Calculated properties

Q: What does PBEsol ΔSCF on r²SCAN+rVV10 geometries give for a surface Ge atom (bonded to 3 Ge, and to N of the adsorbate; 0.4 Å below the adsorbate-free surface's top heavy atom) beside intact adsorbed SiMe3(NHSiMe3) on adsorbate-free Ge(100) with buckled Ge-Ge dimers in a p(2×2) arrangement (areal coverage of 0.78 per square nanometer) (remark: its lab check passed, but had no case like this; a 3p hole stands in for the 3d one)?
A: The Ge 3d5/2 binding energy (referenced to the vacuum level of the adsorbate-free surface, calibrated to one measured line) is 34.20 eV and the XPS chemical shift of Ge 3d5/2 from the substrate component is 0.38 eV.